Calculated properties

ScNiAl2 (Cmcm) / DFT-r2SCAN / r2SCAN plasma frequency 4.07 eV / ρ(300 K) for 8 nm × 8 nm wire from r2SCAN 21.3 μΩ-cm / phonon contribution to the resistivity at 77 K (Ziman formula, r2SCAN meta-GGA) 1.83 μΩ-cm / r2SCAN Drude scattering time τ at 300 K 17.3 fs / r2SCAN relative temperature coefficient of the electron-phonon resistivity, d(ln ρ)/dT, at 300 K 0.389 % per K / electrical resistivity anisotropy ratio (max/min) 2.12
monoclinic LiInGe₂O₆ (No. 15) / r²SCAN+rVV10 / ΔHf -1.96 eV atom⁻¹
cubic LiMgPdSn (No. 216) / DFT-r2SCAN / calculated energy band gap 0.00 eV
monoclinic RuIr₂Te₆ (No. 12) / DFT-HSE06 / volumetric mass density 9.52 g/cm3 / ΔE vs. competing phases 185 meV/atom
orthorhombic PaSc₂Fe(011) slab (No. 62) / DFT-r2SCAN / workfunction 3.38 eV
orthorhombic LaMoO₃ (No. 62), temperature: 300 / DFT-HSE06 (remark: without scattering by spins) / lattice thermal conductivity (LTC) along the highest-LTC direction, HSE06-BTE, 300 K 5.53 W m-1 K-1 / orientation-averaged phonon thermal conductivity at 300 K excluding phonon-isotope scattering (BTE with the HSE06 hybrid functional) 5.21 W m-1 K-1 / lattice thermal conductivity along the a axis at 300 K from the Boltzmann transport equation with HSE06 5.24 W m-1 K-1 / b-axis lattice thermal conductivity at 300 K (HSE06, phonon BTE) 4.72 W m-1 K-1 / HSE06 lattice thermal conductivity κ_lat in the c direction at 300 K from the phonon Boltzmann equation 5.53 W m-1 K-1
tetragonal RbHI₂ (No. 140) / DFT-HSE06 / calculated min. direct gap 4.79 eV
orthorhombic TiAsTe(010) slab (No. 71) / DFT-r2SCAN / E_surf 0.49 J/m2
Ho4Rh7Ge6 (Im-3m) / DFT-r2SCAN / resistivity ρ at 300 K 51.4 μΩ-cm
Y10In3Bi3 (P-62m) / r²SCAN+rVV10 (remark: the magnetic order is undecided) / total magnetic moment per atom 0.07 μ_B/atom
Li2ZnNb4O12 (P1) / DFT-r2SCAN / average sound velocity vm 4.01 km/s / longitudinal sound velocity along the fastest direction 6.79 km/s / minimum sound velocity over all directions 3.35 km/s / polycrystalline specific acoustic impedance ρv_L 32.2 MRayl / Cahill–Watson–Pohl κL,min at T = 300 K 1.24 W m-1 K-1
orthorhombic Hf₄O (No. 64) / DFT-r2SCAN / volume per atom 18.2 Å3/atom